Simulation summary

1. monoclinic rubidium molybdate: r2SCAN meta-GGA heat of formation -2.27 eV/atom; vs measured: formation enthalpy = -2.2116 eV/atom
2. Na3PO3S [R3c]: r2SCAN meta-GGA heat of formation -2.02 eV/atom